When the (131) face of C49 HfSi2 is calculated with r2SCAN+rVV10, the surface energy per unit area is 1.83 J/m².

We ran r2SCAN on Rb2CO3 (P21/c, #14) and found that its calculated E_gap is 4.16 eV.

We ran r2SCAN on a neutral Se vacancy in PdRh2Se4 (Fd-3m) (Se-rich) and found that its defect formation enthalpy ΔH_f is 2.55 eV.

When the Ag_Cd defect in ordered CdSe0.8S0.2 (P3m1, #156) is calculated with the study of a defect (r2SCAN+rVV10, along one configuration coordinate), the full width at half-maximum (FWHM) of the defect-related PL band at room temperature is 0.24 eV and the HR factor of the defect is 8.9.

When the (411) face of CrPd8 (I4/mmm, #139) is calculated with r2SCAN, the electron work function is 4.89 eV.

When the neutral V_Ga defect in Ga2Te5 (I4/m, #87) is calculated with r2SCAN+rVV10, the vacancy-induced Δμ_tot is 0.88 μ_B.

We ran r2SCAN+rVV10 on the (100) face of rock-salt MgS and found that its valence band maximum below the vacuum level is 5.73 eV.

We ran r2SCAN on the (101) surface of Tl24Hg7BeBr40 (I-4m2) and found that its surface energy per unit area is 0.12 J/m².